Computed values

r²SCAN+rVV10 predicts that a random substitutional alloy of CdTe$_{1-x}$Se$_{x}$ (x = 0.743) in F$\bar{4}$3m, #216 has a ΔE$_{mix}$ of 7.8 meV/atom, an interaction parameter of mixing Ω$_{mix}$ of 0.082 eV per shared site, a mass density of 5.67 g cm⁻³ and a volume expansion relative to Vegard's rule of -0.2 %.

DFT (r2SCAN) gives a random substitutional alloy of RhAl$_{1-x}$Zn$_{x}$ (x = 0.267) in Pm$\bar{3}$m, #221 a ΔE$_{mix}$ of -53.7 meV/atom, an interaction parameter of mixing Ω$_{mix}$ of -0.549 eV per shared site, a mass density of 8.82 g cm⁻³ and a volume expansion relative to Vegard's rule of -0.3 %.

r²SCAN+rVV10 gives a random alloy of GaSb0.244P0.756 in F-43m a ΔE$_{mix}$ of 43.0 meV/atom, an interaction parameter of mixing Ω$_{mix}$ of 0.466 eV per shared site, a mass density of 4.66 g cm⁻³ and a volume expansion relative to Vegard's rule of -0.3 %.

DFT (r2SCAN) gives a random alloy of LuV0.75P0.25O4 in I41/amd a ΔE$_{mix}$ of 3.0 meV/atom, an interaction parameter of mixing Ω$_{mix}$ of 0.096 eV per shared site, a mass density of 6.35 g cm⁻³ and a volume expansion relative to Vegard's rule of 0.1 %.

r²SCAN+rVV10 predicts that a random alloy of Zr0.476Ti0.524Te2 in P-3m1 has a ΔE$_{mix}$ of 12.6 meV/atom, an interaction parameter of mixing Ω$_{mix}$ of 0.151 eV per shared site, a mass density of 6.18 g cm⁻³ and a volume expansion relative to Vegard's rule of 0.1 %.

DFT (r2SCAN) predicts that a random alloy of ZnSe0.491S0.509 in F-43m has a ΔE$_{mix}$ of 8.0 meV/atom, an interaction parameter of mixing Ω$_{mix}$ of 0.064 eV per shared site, a mass density of 4.75 g cm⁻³ and a volume expansion relative to Vegard's rule of -0.1 %.

DFT (r2SCAN) predicts that a random substitutional alloy of BN$_{1-x}$P$_{x}$ (x = 0.077) in F$\bar{4}$3m, #216 has a ΔE$_{mix}$ of 180.6 meV/atom, an interaction parameter of mixing Ω$_{mix}$ of 5.086 eV per shared site, a mass density of 3.45 g cm⁻³ and a volume expansion relative to Vegard's rule of 1.0 %.

DFT (r2SCAN) gives a random alloy of CaFe2Cu2Al8 in I4/mmm a ΔE$_{mix}$ of 10.2 meV/atom, an interaction parameter of mixing Ω$_{mix}$ of 0.133 eV per shared site, a net spin magnetic moment per atom of 0.28 Bohr magnetons per atom, a mass density of 4.23 g cm⁻³ and a volume expansion relative to Vegard's rule of -0.2 %.

DFT (r2SCAN) predicts that a random alloy of Ta2.25Zr0.75AlC2 in P63/mmc has a ΔE$_{mix}$ of 5.0 meV/atom, an interaction parameter of mixing Ω$_{mix}$ of 0.053 eV per shared site, a mass density of 10.57 g cm⁻³ and a volume expansion relative to Vegard's rule of -0.6 %.

r²SCAN+rVV10 gives a random substitutional alloy of Pb$_{x}$Rh$_{1-x}$Se (x = 0.933) in Fm$\bar{3}$m, #225 a ΔE$_{mix}$ of 35.4 meV/atom, an interaction parameter of mixing Ω$_{mix}$ of 1.136 eV per shared site, a net spin magnetic moment per atom of 0.03 Bohr magnetons per atom, a mass density of 8.23 g cm⁻³ and a volume expansion relative to Vegard's rule of 0.6 %.

r²SCAN+U gives a random substitutional alloy of Sr$_{1.5}$Ba$_{0.5}$Ti$_{6}$O$_{13}$ in C2/m, #12 a ΔE$_{mix}$ of 0.4 meV/atom, an interaction parameter of mixing Ω$_{mix}$ of 0.020 eV per shared site, a net spin magnetic moment per atom of 0.00 Bohr magnetons per atom, a mass density of 4.40 g cm⁻³ and a volume expansion relative to Vegard's rule of 0.0 %.

DFT (r2SCAN) gives a random alloy of Cu2MgSiSe2S2 in Pmn21 a ΔE$_{mix}$ of 7.6 meV/atom, an interaction parameter of mixing Ω$_{mix}$ of 0.061 eV per shared site, a mass density of 4.12 g cm⁻³ and a volume expansion relative to Vegard's rule of -0.1 %.

r²SCAN+rVV10 predicts that a random substitutional alloy of Bi$_{2}$Te$_{2.667}$Se$_{0.333}$ in R$\bar{3}$m, #166 has a ΔE$_{mix}$ of 4.7 meV/atom, an interaction parameter of mixing Ω$_{mix}$ of 0.079 eV per shared site, a mass density of 7.58 g cm⁻³ and a volume expansion relative to Vegard's rule of 0.1 %.

DFT (r2SCAN) gives a random alloy of Sc0.75Lu1.25O3 in Ia-3 a ΔE$_{mix}$ of 14.1 meV/atom, an interaction parameter of mixing Ω$_{mix}$ of 0.150 eV per shared site, a mass density of 7.60 g cm⁻³ and a volume expansion relative to Vegard's rule of 0.1 %.

DFT (r2SCAN) predicts that a random substitutional alloy of Cu$_{3}$As$_{0.75}$Fe$_{0.25}$S$_{4}$ in I$\bar{4}$2m, #121 has a ΔE$_{mix}$ of -1.1 meV/atom, an interaction parameter of mixing Ω$_{mix}$ of -0.048 eV per shared site, a net spin magnetic moment per atom of 0.09 Bohr magnetons per atom, a mass density of 4.49 g cm⁻³ and a volume expansion relative to Vegard's rule of 0.0 %.

DFT (r2SCAN) gives a random substitutional alloy of La$_{x}$Nd$_{1-x}$AlO$_{3}$ (x = 0.476) in Pm$\bar{3}$m, #221 a ΔE$_{mix}$ of -0.9 meV/atom, an interaction parameter of mixing Ω$_{mix}$ of -0.019 eV per shared site, a mass density of 6.72 g cm⁻³ and a volume expansion relative to Vegard's rule of 0.3 %.

r²SCAN+rVV10 gives a random substitutional alloy of (Sb$_{x}$Rh$_{1-x}$)$_{2}$Se$_{3}$ (x = 0.625) in P1, #1 (remark: The cell didn't keep the structure that is given, since its atoms moved up to 1.3 Å from their sites, so its values are those of a distorted form) a ΔE$_{mix}$ of -18.8 meV/atom, an interaction parameter of mixing Ω$_{mix}$ of -0.200 eV per shared site, a net spin magnetic moment per atom of 0.00 Bohr magnetons per atom, a mass density of 6.40 g cm⁻³ and a volume expansion relative to Vegard's rule of -2.8 %.

DFT (r2SCAN) predicts that a random substitutional alloy of Nb$_{3}$Te$_{0.25}$Pt$_{0.75}$ in Pm$\bar{3}$n, #223 has a ΔE$_{mix}$ of 11.7 meV/atom, an interaction parameter of mixing Ω$_{mix}$ of 0.250 eV per shared site, a mass density of 10.81 g cm⁻³ and a volume expansion relative to Vegard's rule of 0.1 %.

DFT (r2SCAN) gives a random substitutional alloy of MgSi$_{x}$Ge$_{1-x}$P$_{2}$ (x = 0.125) in I$\bar{4}$2d, #122 a ΔE$_{mix}$ of 0.4 meV/atom, an interaction parameter of mixing Ω$_{mix}$ of 0.013 eV per shared site, a mass density of 2.91 g cm⁻³ and a volume expansion relative to Vegard's rule of 0.0 %.

r²SCAN+rVV10 gives a random substitutional alloy of Pt(Te$_{1-x}$Se$_{x}$)$_{2}$ (x = 0.76) in P$\bar{3}$m1, #164 a ΔE$_{mix}$ of 17.4 meV/atom, an interaction parameter of mixing Ω$_{mix}$ of 0.143 eV per shared site, a mass density of 9.42 g cm⁻³ and a volume expansion relative to Vegard's rule of 0.3 %.

r²SCAN+rVV10 gives a random substitutional alloy of Ca$_{4}$Bi$_{0.467}$Sb$_{1.533}$O in I4/mmm, #139 a ΔE$_{mix}$ of 0.4 meV/atom, an interaction parameter of mixing Ω$_{mix}$ of 0.008 eV per shared site, a mass density of 4.30 g cm⁻³ and a volume expansion relative to Vegard's rule of 0.0 %.

DFT (r2SCAN) gives a random alloy of LaCu0.5Rh0.5Ge2 in Cmcm a ΔE$_{mix}$ of -4.2 meV/atom, an interaction parameter of mixing Ω$_{mix}$ of -0.068 eV per shared site, a mass density of 7.48 g cm⁻³ and a volume expansion relative to Vegard's rule of -0.1 %.

DFT (r2SCAN) predicts that a random substitutional alloy of CuGa$_{x}$B$_{1-x}$S$_{2}$ (x = 0.125) in I$\bar{4}$2d, #122 has a ΔE$_{mix}$ of 16.5 meV/atom, an interaction parameter of mixing Ω$_{mix}$ of 0.603 eV per shared site, a mass density of 4.15 g cm⁻³ and a volume expansion relative to Vegard's rule of 0.0 %.

r²SCAN+rVV10 gives a random substitutional alloy of CuGa(Te$_{1-x}$S$_{x}$)$_{2}$ (x = 0.625) in I$\bar{4}$2d, #122 a ΔE$_{mix}$ of 51.1 meV/atom, an interaction parameter of mixing Ω$_{mix}$ of 0.436 eV per shared site, a mass density of 5.24 g cm⁻³ and a volume expansion relative to Vegard's rule of 0.0 %.

r²SCAN+rVV10 gives a random substitutional alloy of Sn$_{x}$Hf$_{1-x}$Se$_{2}$ (x = 0.259) in P$\bar{3}$m1, #164 a ΔE$_{mix}$ of 32.8 meV/atom, an interaction parameter of mixing Ω$_{mix}$ of 0.513 eV per shared site, a mass density of 6.90 g cm⁻³ and a volume expansion relative to Vegard's rule of 1.0 %.

DFT (r2SCAN) gives a random substitutional alloy of TaTiGaC in P6$_{3}$/mmc, #194 a ΔE$_{mix}$ of -43.0 meV/atom, an interaction parameter of mixing Ω$_{mix}$ of -0.344 eV per shared site, a mass density of 9.31 g cm⁻³ and a volume expansion relative to Vegard's rule of -0.3 %.

r²SCAN+rVV10 gives a random substitutional alloy of Ge$_{x}$Mg$_{1-x}$Te (x = 0.867) in R3m, #160 a ΔE$_{mix}$ of 15.2 meV/atom, an interaction parameter of mixing Ω$_{mix}$ of 0.262 eV per shared site, a mass density of 5.96 g cm⁻³ and a volume expansion relative to Vegard's rule of -0.1 %.

DFT (r2SCAN) predicts that a random alloy of ZrIr0.75Pd0.25Ge in Pnma has a ΔE$_{mix}$ of 11.1 meV/atom, an interaction parameter of mixing Ω$_{mix}$ of 0.177 eV per shared site, a mass density of 10.99 g cm⁻³ and a volume expansion relative to Vegard's rule of -0.1 %.

DFT (r2SCAN) gives a random substitutional alloy of Al$_{x}$Sc$_{1-x}$B$_{2}$ (x = 0.5) in P6/mmm, #191 a ΔE$_{mix}$ of 1.8 meV/atom, an interaction parameter of mixing Ω$_{mix}$ of 0.021 eV per shared site, a mass density of 3.45 g cm⁻³ and a volume expansion relative to Vegard's rule of 0.1 %.

DFT (r2SCAN) predicts that a random alloy of MgSi0.375Ge0.625P2 in I-42d has a ΔE$_{mix}$ of 0.8 meV/atom, an interaction parameter of mixing Ω$_{mix}$ of 0.013 eV per shared site, a mass density of 2.73 g cm⁻³ and a volume expansion relative to Vegard's rule of 0.0 %.

DFT (r2SCAN) predicts that a random substitutional alloy of Zr$_{2}$NiP$_{0.5}$As$_{1.5}$ in P6$_{3}$/mmc, #194 has a ΔE$_{mix}$ of 2.5 meV/atom, an interaction parameter of mixing Ω$_{mix}$ of 0.033 eV per shared site, a mass density of 7.15 g cm⁻³ and a volume expansion relative to Vegard's rule of 0.0 %.

DFT (r2SCAN) gives a random substitutional alloy of Zr$_{2.5}$La$_{2.5}$Si$_{4}$ in P4$_{1}$2$_{1}$2, #92 a ΔE$_{mix}$ of 177.4 meV/atom, an interaction parameter of mixing Ω$_{mix}$ of 1.277 eV per shared site, a net spin magnetic moment per atom of 0.04 Bohr magnetons per atom, a mass density of 5.53 g cm⁻³ and a volume expansion relative to Vegard's rule of -0.4 %.